Simulation summary

crystal & space group & system & theory & remark & total spin magnetic moment of the cell [μ_B] & largest local magnetic moment (spin contribution) [μ_B] \\
\hline
ZrCdRbF$_7$ & Cmcm & Bi dopant on a Cd site, 1 in 4 & r2SCAN+D3(BJ)-ATM & - & 1 & 0.233 \\
wurtzite-derived Mg$_2$PN$_3$ & - & Au dopant on a P site, 1 in 6 & AM05 & doubtful: the moment doesn't fit the electron count, so bands are partly filled on this k-mesh & 1.846 & 0.300 \\
HgCd$_5$Te$_6$ & R3 & neutral Cd vacancy defect (site 2 of 3), 24-atom cell & WC & doubtful: the moment doesn't fit the electron count, so bands are partly filled on this k-mesh & 0.578 & 0.051 \\
HfCu$_2$Rb$_2$Te$_4$ & C222 & Sb dopant on a Te site, 1 in 16 & GGA-PBEsol & - & 0.998 & 0.183 \\
La2Hf3O9 & I23 & Sc substituting for Hf, 1 in 6 & r2SCAN+D3(BJ)-ATM & - & 1 & 0.319 \\
galena (PbS) & Fm-3m & Nb dopant on a Pb site, 1 in 16 & optB88-vdW & - & 2.92 & 2.137 \\
MgP$_2$ & Pna2$_1$ & neutral P vacancy defect (site 2 of 2), 48-atom cell & GGA-PBEsol & - & 1 & 0.163 \\
Al7P3As4 & R3m & neutral Al vacancy (site 1 of 7), 56-atom cell & r²SCAN & doubtful: the moment doesn't fit the electron count, so bands are partly filled on this k-mesh & 1.222 & 0.388 \\
Hf2Zr2VS10 & P3m1 & Cl substituting for S (site 2 of 10), 1 in 30 & r2SCAN+D3(BJ) & doubtful: the moment doesn't fit the electron count, so bands are partly filled on this k-mesh & 2.792 & 1.310 \\
HP3-SiS$_2$ & - & Mn dopant on a Si site, 1 in 8 & TASK & - & 3 & 3.478 \\
Nb$_2$O$_5$ & P-1 & Co dopant on a Nb site, 1 in 8 & optB88-vdW & - & 3.999 & 2.124 \\
Al$_2$InP$_2$As & P6$_3$mc & Ge dopant on an As site, 1 in 8 & PBEsol+D3 & doubtful: the moment doesn't fit the electron count, so bands are partly filled on this k-mesh & 0.527 & 0.056 \\